Computed values

Cu2InGaO4 (space group C2/m), uniaxial [001] strain of -2%
functional: r2SCAN meta-GGA
mean electron effective mass: 0.47 electron masses

Mo2S3Se, isolated sheet
functional: DFT (PBEsol)
mean electron effective mass: 0.52 electron masses

LiAgP2S6 (space group C2), -1% biaxial strain in the (010) plane
functional: PW91
mean electron effective mass: 1.79 electron masses

w-BN (space group P63mc), +1.2% uniaxial strain along [1-100]
functional: GFN1-xTB (tight binding)
mean electron effective mass: 1.09 electron masses

W2MoS6, isolated sheet, biaxially strained in plane by +1%
functional: DFT (PBE)
mean electron effective mass: 0.35 electron masses

SnCdSe2, isolated sheet, uniaxially strained by +1.5% along a shortest lattice vector
functional: DFT (PBEsol)
mean electron effective mass: 0.31 electron masses

ZrP2S6 (space group Fdd2), +2.4% equibiaxial strain in (100), other strain components zero
functional: DFT (PBE)
remark: doubtful: the k-points may have missed a band edge, or a crossing of bands
mean electron effective mass: 1.59 electron masses

4H-SiC (space group P63mc)
functional: WC
mean electron effective mass: 0.35 electron masses
experiment: electron mass = 0.4 m_e (4H, per valley with 3 valleys, used for Richardson constant on (0001))

GeSi7C8 (space group P3m1), -2.25% uniaxial strain along [0001]
functional: GFN1-xTB (tight binding)
mean electron effective mass: 0.55 electron masses

HfSiC2 (space group Pm)
functional: DFT (PBE)
remark: doubtful: the gap is so narrow that the bands may be inverted
mean electron effective mass: 0.68 electron masses

Ti2N2O (space group Cmc21)
functional: DFT (PBEsol)
mean electron effective mass: 0.91 electron masses

Ge4S2SeTe (space group Pm), under biaxial strain of -1% in the (001) plane
functional: rev-vdW-DF2
remark: doubtful
mean electron effective mass: 0.25 electron masses